Computed values

When EuGd₂BeO₅ [P2₁/c] is calculated with r2SCAN, with faces that a learned potential relaxed and DFT didn't, the 5 nm particle formation energy from slabs optimized with a machine learning potential rather than DFT is -3.291 eV atom⁻¹.
We ran DFT-r2SCAN on Cᵢ in orthorhombic Lu₂W₃O₁₂ and found that its E_b of one added C atom is -4.37 eV, its change in cell volume induced by one extra carbon atom is 4.8 Å3 and its total magnetic moment of the cell with one extra C atom relative to the pristine cell is 0.00 Bohr magnetons.
When LaAlTeO₆ [P3̄1c] is calculated with DFT-r2SCAN, the calculated band gap is 4.51 eV.
We ran DFT-r2SCAN on layered LiMoO₂ [R3̄m] and found that its enthalpy of formation is -2.01 eV atom⁻¹.
When Cr₃Al [P4/mmm] is calculated with DFT-r2SCAN, the density is 5.69 g/cc, the crystal binding energy relative to isolated atoms is 3.60 eV atom⁻¹ and the DOS at E_F is 0.20 per eV per atom.
We ran DFT-r2SCAN on AgCuZnSnTe4 [I-4] and found that its bulk modulus K is 47 GPa.
When Co2N [Pnnm] is calculated with DFT-r2SCAN, the net spin moment is 0.00 μB/atom.
We ran DFT-r2SCAN on CuZr3(P2O7)4 [P1] (remark: the magnetic order is undecided) and found that its largest site-resolved magnetic moment is 1.14 Bohr magnetons, its magnetisation μ_0M is 0.06 T and its energy of the lowest non-ferromagnetic order relative to the ferromagnetic state is 1 meV per magnetic atom.